First-principles data

non-crystalline Ga-Zn oxide of metal composition Ga:Zn = 1:1, O atom (bonded to 2 Ga and 1 Zn; 4.00 Å from the defect) at interstitial H (charge -1; as a hydroxyl; nearest metals Zn at 2.3 Å, Zn at 2.4 Å, Ga at 2.6 Å, Zn at 2.9 Å and Ga at 2.9 Å) by r2SCAN (remark: such values missed their lab check; a learned potential made the glass; metals trap two of the electrons; includes a lasting rearrangement of the glass) -> ¹⁷O NMR quadrupolar coupling parameter C_Q 6.25 MHz, EFG tensor asymmetry 0.12
a-InGaZnO (In:Ga:Zn = 10:1:1), O atom (bonded to 3 In; 3.37 Å from the defect) at an O vacancy holding one H (charge -1; as H on metal; the missing O was bonded to 2 In and 1 Ga; nearest metals In at 1.6 Å, In at 2.1 Å, Ga at 2.4 Å, Zn at 3.6 Å and In at 3.9 Å) by LAK on r²SCAN geometries (remark: such values missed their lab check; a learned potential made the glass; it may ionize in a larger cell; metals trap two of the electrons, and in HSE06 such forms are almost never as stable as charge +1) -> ¹⁷O NMR quadrupolar coupling parameter C_Q 4.87 MHz
a-InGaZnO (In:Ga:Zn = 3:2:1), O atom (bonded to 1 In and 2 Ga; 2.66 Å from the defect) at an O vacancy holding two H (charge 0; as two H on metals; the missing O was bonded to 2 In and 1 Ga; nearest metals Ga at 2.0 Å, In at 2.0 Å, In at 2.2 Å, Ga at 3.2 Å and Ga at 3.4 Å) by HSE06 on r²SCAN geometries (remark: such values missed their lab check; a learned potential made the glass) -> ¹⁷O NMR quadrupolar coupling parameter C_Q 5.82 MHz
non-crystalline Ga-Zn oxide of metal composition Ga:Zn = 1:2, O atom (bonded to 1 Ga and 2 Zn; 3.13 Å from the defect) at an O vacancy (charge +2; the missing O was bonded to 1 Ga and 2 Zn; nearest metals Zn at 1.7 Å, Ga at 2.6 Å, Zn at 3.1 Å, Zn at 3.2 Å and Ga at 3.3 Å) by r2SCAN (remark: such values missed their lab check; a learned potential made the glass) -> ¹⁷O NMR quadrupolar coupling parameter C_Q 4.91 MHz, EFG tensor asymmetry 0.29
a-InGaZnO (In:Ga:Zn = 2:1:2), O atom (bonded to 3 In and 1 Zn; 3.31 Å from the defect) at an O vacancy (charge +2; the missing O was bonded to 3 In; nearest metals In at 2.3 Å, In at 2.4 Å, In at 2.5 Å, Zn at 3.2 Å and In at 3.4 Å) by HSE06 on r²SCAN geometries (remark: such values missed their lab check; a learned potential made the glass; includes a lasting rearrangement of the glass) -> ¹⁷O NMR quadrupolar coupling parameter C_Q 2.27 MHz
a-InGaZnO (In:Ga:Zn = 1:2:1), O atom (bonded to 1 In and 2 Ga at 1.85 to 2.16 Å), defect-free, quenched sample 7 by r2SCAN (remark: such values missed their lab check; a learned potential made the glass) -> ¹⁷O NMR quadrupolar coupling parameter C_Q 5.75 MHz, EFG tensor asymmetry 0.38
amorphous Ga2O3, O atom (bonded to 3 Ga at 1.90 to 2.04 Å), defect-free, quenched sample 8 by HSE06 on r²SCAN geometries (remark: such values missed their lab check; a learned potential made the glass) -> ¹⁷O NMR quadrupolar coupling parameter C_Q -4.26 MHz
non-crystalline In-Zn oxide of metal composition In:Zn = 1:5, O atom (bonded to 1 In and 3 Zn; 2.96 Å from the defect) at an O vacancy with one H 4.0 Å away (charge -1; as H on metal; the missing O was bonded to 4 Zn; the metals nearest to the vacant site are In at 1.9 Å, Zn at 2.0 Å, Zn at 2.0 Å, Zn at 2.0 Å and In at 3.2 Å) by r2SCAN (remark: such values missed their lab check; a learned potential made the glass; it may ionize in a larger cell; metals trap two of the electrons, and in HSE06 such forms are almost never as stable as charge +1) -> ¹⁷O NMR quadrupolar coupling parameter C_Q 3.37 MHz, EFG tensor asymmetry 0.25
a-InGaZnO (In:Ga:Zn = 1:4:1), O atom (bonded to 1 In, 1 Ga and 1 Zn at 1.82 to 2.18 Å), defect-free, quenched sample 5 by r2SCAN (remark: such values missed their lab check; a learned potential made the glass) -> ¹⁷O NMR quadrupolar coupling parameter C_Q 4.15 MHz, EFG tensor asymmetry 0.59
a-InGaZnO (In:Ga:Zn = 1:3:6), O atom (bonded to 2 Ga and 1 Zn; to 2 Ga and 2 Zn without the defect; 3.09 Å from the defect) at interstitial H (charge -1; as H on metal; nearest metals Zn at 1.6 Å, Zn at 1.8 Å, Ga at 2.5 Å, Zn at 3.1 Å and Zn at 3.3 Å) by r2SCAN (remark: such values missed their lab check; a learned potential made the glass; usually not the lowest form at this charge) -> ¹⁷O NMR quadrupolar coupling parameter C_Q -3.03 MHz, EFG tensor asymmetry 0.86
non-crystalline In-Ga oxide of metal composition In:Ga = 3:1, O atom (bonded to 4 In; 3.18 Å from the defect) at interstitial H (charge -1; as a hydroxyl; nearest metals In at 2.4 Å, In at 2.6 Å, In at 2.8 Å, In at 2.8 Å and In at 3.5 Å) by r2SCAN (remark: such values missed their lab check; a learned potential made the glass; it may ionize in a larger cell; metals trap two of the electrons, and in HSE06 such forms are almost never as stable as charge +1; includes a lasting rearrangement of the glass; the sign means little, as η is near 1) -> ¹⁷O NMR quadrupolar coupling parameter C_Q 1.38 MHz, EFG tensor asymmetry 0.97
non-crystalline Ga-Zn oxide of metal composition Ga:Zn = 5:1, O atom (bonded to 3 Ga; 3.68 Å from the defect) at an O vacancy holding two H (charge +2; as one H on metal and a hydroxyl; the missing O was bonded to 3 Ga; nearest metals Ga at 1.8 Å, Ga at 1.8 Å, Ga at 2.5 Å, Ga at 3.3 Å and Ga at 3.4 Å) by LAK on r²SCAN geometries (remark: such values missed their lab check; a learned potential made the glass) -> ¹⁷O NMR quadrupolar coupling parameter C_Q 4.87 MHz